DFT results

compound & symmetry & system & method & remark & result \\
\hline
cubic germanium antimonide & Fm-3m & +2% biaxial strain in the (001) plane & r²SCAN & doubtful & density of states at the Fermi level 0.486 states/eV per atom \\
orthorhombic Ge2 Nb1 Ti1 & Amm2 & +1.5% biaxial strain in the (100) plane, other dimensions held & GGA-PBEsol & - & density of states at the Fermi level 0.517 states/eV per atom; mean Fermi velocity 5.094 10⁵ m/s; energy relative to the unstrained cell 6.572 meV/atom; mean in-plane stress, positive in tension 4.306 GPa \\
WNbS2Te2 & P3m1 & - & rVV10 & - & density of states at the Fermi level 0.860 states/eV per atom \\
hexagonal Pd3 Ru1 & P-6m2 & at 2 GPa & LAK & - & density of states at the Fermi level 1.410 states/eV per atom \\
rhombohedral ordered GaP0.5Sb0.5 & R-3m & on the lattice of In2PSb & GGA-PBEsol & doubtful & density of states at the Fermi level 0.555 states/eV per atom; mean Fermi velocity 9.655 10⁵ m/s \\
tetragonal Bi1 O6 Pb2 V1 & P4/mmm & - & r2SCAN+rVV10 & not the ground state & density of states at the Fermi level 0.053 states/eV per atom; spin polarisation near the Fermi level 15.31 %; largest spin moment on one atom 1.004 μB \\
MgP2ZrS6 & - & sheet, on the lattice of MgP2TiS6 & r²SCAN & - & density of states at the Fermi level 0.510 states/eV per atom \\
Al2PBi & R-3m & - & GGA-PBEsol & - & density of states at the Fermi level 0.407 states/eV per atom; mean Fermi velocity 9.900 10⁵ m/s \\
orthorhombic aluminum & Cmcm & - & GGA-PBEsol & - & density of states at the Fermi level 0.392 states/eV per atom; mean Fermi velocity 12.69 10⁵ m/s \\
CuCoPtNi & Pmmm & - & vdW-DF-C09 & - & density of states at the Fermi level 1.390 states/eV per atom; mean Fermi velocity 2.529 10⁵ m/s; spin polarisation near the Fermi level -62.77 %; largest spin moment on one atom 1.637 μB \\
monoclinic Nb2 S5 & C2/m & - & GGA-PBE & - & density of states at the Fermi level 0.025 states/eV per atom \\
cubic perovskite KBiO3 & Pm-3m & at 2 GPa & GGA-PBEsol & - & density of states at the Fermi level 0.447 states/eV per atom; shear modulus (Hill average) 75.41 GPa; Young's modulus (Hill average) 183.1 GPa; Poisson's ratio (Hill average) 0.214; longitudinal speed of sound in a polycrystal 5.559 km/s; transverse speed of sound in a polycrystal 3.352 km/s \\
trigonal As1 Br1 Mn2 & P3m1 & - & LDA & doubtful: it relaxed to a cell whose proportions differ from the given one's by over 8% & density of states at the Fermi level 0.991 states/eV per atom; mean Fermi velocity 1.962 10⁵ m/s; spin polarisation near the Fermi level 69.36 %; largest spin moment on one atom 1.192 μB \\
hexagonal Ir1 Mn6 Pt1 & P-6m2 & +0.5% biaxial strain in the (0001) plane & r²SCAN & - & density of states at the Fermi level 0.834 states/eV per atom \\
hexagonal molybdenum phosphide & P6_3/mmc & +2% biaxial strain in the (0001) plane & rev-vdW-DF2 & - & density of states at the Fermi level 0.441 states/eV per atom; mean Fermi velocity 5.720 10⁵ m/s; energy relative to the unstrained cell 12.36 meV/atom; mean in-plane stress, positive in tension 6.616 GPa \\
cubic tellurium & Pm-3m & - & r2SCAN+D3(BJ) & - & density of states at the Fermi level 0.546 states/eV per atom; mean Fermi velocity 16.12 10⁵ m/s \\
tetragonal O6 Sr2 V1 Zr1 & P4/mmm & - & GGA-PBE & - & density of states at the Fermi level 0.261 states/eV per atom; spin polarisation near the Fermi level 99.99 %; largest spin moment on one atom 0.749 μB \\
rhombohedral F2 O2 Sm1 Y1 & R3m & - & r²SCAN & - & density of states at the Fermi level 1.649 states/eV per atom; spin polarisation near the Fermi level 100 %; largest spin moment on one atom 4.918 μB \\
monoclinic Hf1 Ni1 Si4 Ti2 & Pm & at 5 GPa & GGA-PBE & - & density of states at the Fermi level 0.601 states/eV per atom \\
Ga3SbN4 & P3m1 & - & GGA-PBEsol & - & density of states at the Fermi level 0.343 states/eV per atom \\
rhombohedral Ag5 As1 & R32 & +1.6% biaxial strain in the (0001) plane, other dimensions held & PBE+D3 & - & density of states at the Fermi level 0.208 states/eV per atom \\
Cu3Au-type Pt3In & - & +1.6% biaxial strain in the (111) plane, other dimensions held & LDA & - & density of states at the Fermi level 0.821 states/eV per atom; mean Fermi velocity 3.806 10⁵ m/s; energy relative to the unstrained cell 13.05 meV/atom; mean in-plane stress, positive in tension 7.934 GPa \\
trigonal Se1 Te1 W1 & P3m1 & at 2 GPa & LDA & - & density of states at the Fermi level 0.313 states/eV per atom; mean Fermi velocity 3.616 10⁵ m/s \\
α-tantalum hemicarbide & P-3m1 & +1.2% biaxial strain in the (0001) plane & LDA & - & density of states at the Fermi level 0.227 states/eV per atom; mean Fermi velocity 4.165 10⁵ m/s; energy relative to the unstrained cell 7.133 meV/atom; mean in-plane stress, positive in tension 7.049 GPa \\